Simulation summary

Calculations on GaIn3Sb4 under −1.4% strain with HSE with spin-orbit coupling, exact exchange interpolated by composition yield an energy of the lowest X or L valley above the Γ valley of 0.206 eV.
With HSE with spin-orbit coupling, exact exchange interpolated by composition, we obtain for GaInAs2 under +2% strain an energy of the lowest X or L valley above the Γ valley of 0.661 eV.
With HSE with spin-orbit coupling, exact exchange interpolated by composition, we obtain for Ga3InAs4 under +1.5% strain an energy of the lowest X or L valley above the Γ valley of 0.590 eV.
With HSE with spin-orbit coupling, exact exchange interpolated by composition, we obtain for InAs at +1.3% strain an energy of the lowest X or L valley above the Γ valley of 1.21 eV.
Calculations on AlIn3As4 at +1.35% strain with HSE with spin-orbit coupling, exact exchange interpolated by composition yield an energy of the lowest X or L valley above the Γ valley of 0.827 eV.
Calculations on GaIn3As3P under −1.8% strain with HSE with spin-orbit coupling, exact exchange interpolated by composition yield an energy of the lowest X or L valley above the Γ valley of 0.444 eV.